First-principles data

Within SevenNet-0 (machine-learned potential), TaLuP$_2$ (space group P6$_3$/mmc) is found to have a bulk modulus of 121 GPa. Au$_2$Ca$_2$AsP (space group P3m1) was studied in DFT (PBEsol), where its bulk modulus equals 70 GPa. Ga$_2$AgAu$_2$ (space group P$\bar{3}$m1) was studied in DFT (LDA), where its electronic density of states near the Fermi level (within about 0.2 eV) equals 0.276 states/eV per atom. Within DFT (r2SCAN), ScZrRuIr (space group F-43m) is found to have an EPC constant λ of 0.154 and an electronic mean free path at T = 300 K of 28.74 nm. Within hybrid DFT (HSE06), Ag2NaInBr4 (space group P2/m) (on the lattice of K2NaInBr4) is found to have a calculated energy band gap of 2.94 eV. Within r²SCAN+rVV10, AuLiAs$_2$ (space group C2/m) (remark: doubtful: it includes the strain energy of another functional's geometry) is found to have a formation energy from the elements of -0.31 eV/atom. Within B3LYP, VNaI$_3$ (space group P6$_3$/mmc) (remark: not the ground state) is found to have a softest optical mode frequency at q = 0 (negative if unstable) of -84.58 cm-1. InSc$_2$Y$_3$N$_6$ (space group Cmmm) was studied in SG4, where its orientationally averaged effective hole mass (harmonic average) equals 0.407 m0. Cu$_2$RhSc (space group I4/mmm) was studied in DFT (PBEsol), where its bulk resistivity at room temperature equals 10.9 μΩ·cm. Within GW (G0W0 from r²SCAN), Zn$_6$S$_2$Te$_3$Se (space group P1) is found to have a calculated energy band gap of 2.42 eV. Within DFT (PBEsol), Mg$_2$SiO$_4$ (space group P$\bar{3}$m1) (+2.4% uniaxial strain along [11-20]) is found to have an E$_{strain}$ of 2.349 meV per atom and a tension-positive uniaxial stress of 2.927 GPa. Within rev-vdW-DF2, In$_3$Al$_5$ (space group Amm2) is found to have an electronic density of states near the Fermi level (within about 0.4 eV) of 0.437 states/eV per atom. BaScAl (space group I4/mmm) was studied in WC (remark: doubtful: the average over energy may be far from the value at the Fermi level itself, and can even change the other way), where its electronic density of states near the Fermi level (within about 0.2 eV) equals 0.780 states/eV per atom. Within SCAN0, tetragonal BaO$_2$ (space group I4/mmm) is found to have a calculated energy band gap of 4.82 eV. Hf2N2S (space group Immm) (-3.6% uniaxial strain along [010]) was studied in HLE17, where its calculated direct band gap equals 2.495 eV. AlAgTe$_2$ (space group R$\bar{3}$m) was studied in DFT (PBEsol) (remark: doubtful), where its direction-averaged optical dielectric constant equals 9.828 and its static refractive index n(0) averaged over directions equals 3.135. GaPtTi$_6$ (space group Pm$\bar{3}$) was studied in DFT (r2SCAN), where its ρ$_{calc}$ equals 7.159 g/cm^3, its nearest-neighbor distance averaged over all atoms equals 2.557 angstrom, its cell length a equals 5.040 angstrom and its average Ga-site bond length (12 nearest neighbors) equals 2.829 angstrom. Within DFT (PBEsol), AgAuNi10 (space group C2/m) is found to have a ρ$_{calc}$ of 10.76 g/cm^3, a nearest-neighbor distance averaged over all atoms of 2.459 angstrom, a cell length a of 7.170 angstrom, a b lattice parameter of 7.167 angstrom, a lattice constant c of 5.647 angstrom and a cell angle beta (conventional cell) of 108.5 deg. ZnHg$_2$MgTeS$_3$ (space group Cm) was studied in DFT (r2SCAN), where its electron band mass equals 0.12 m0. InAlZr$_2$ (space group Pmmm) was studied in hybrid DFT (HSE06), where its polycrystalline shear wave velocity equals 3.005 km s⁻¹ and its Debye temperature from elastic wave velocities equals 363.3 K. Al$_2$PtNb (space group P4/mmm) was studied in WC, where its atomic volume equals 15.4 A^3/atom. Within DFT (LDA), GaInCdSe$_2$Te$_2$ (space group C2) is found to have an atomic volume of 28.9 A^3/atom. Within DFT (PBEsol), Be$_3$Cd$_3$S$_5$Te (space group P3m1) (remark: without LO-TO splitting) is found to have a maximum zone-center phonon frequency (no LO-TO splitting) of 630 cm-1. PdCs$_2$O$_2$ (space group Cmc2$_1$) was studied in MACE-MPA-0 (machine-learned potential), where its atomic volume equals 22.2 A^3/atom.